Formula; Space group; Case; Method; Remark; E_surf [J/m^2]
NiRu4Y5; No. 123; (101) surface plane, 6.6 Å thick film; DFT (PBEsol); -; 1.96
GaNi2Y; No. 166; (10-10) surface plane, 11.8 Å thick film; AM05; doubtful: it includes the strain energy of another functional's geometry; 1.83
HgSb2; I41/amd; (110) surface, 4.1 Å film; rMS-RPBEl; doubtful: it includes the strain energy of another functional's geometry; 0.03
NbPt2Pd6; C2/m; (001) surface, 11.8 Å film; DFT (PBEsol); -; 1.82
SnNbTi2; No. 40; (110) surface plane, 10.7 Å thick film; DFT (PBEsol); -; 1.89
CuMoTi6; No. 139; (100) surface plane, 4.3 Å thick film; DFT (r2SCAN); -; 1.87
Ta2NbV2C5; No. 139; (110) surface plane, 8.7 Å thick film; r2SCAN+SOC; -; 1.40
zinc hexafluorotitanate; No. 148; (11-20) surface plane, 13.3 Å thick film; hybrid DFT (HSE06); doubtful: it includes the strain energy of another functional's geometry; 0.75
Ba2Ca3Ag2; C2/m; (110) surface, 8.4 Å film; optB86b-vdW; doubtful: it includes the strain energy of another functional's geometry; 0.59
PdBaS2; No. 63; (110) surface plane, 17.0 Å thick film; r2SCAN+rVV10; doubtful: it includes the strain energy of another functional's geometry; 0.52
IrSr2N2; No. 139; (001) surface plane, 6.2 Å thick film; DFT (PBEsol); -; 0.77
CrB2; R-3m; (11-20) surface, 8.7 Å film; TM; doubtful: it includes the strain energy of another functional's geometry; 3.77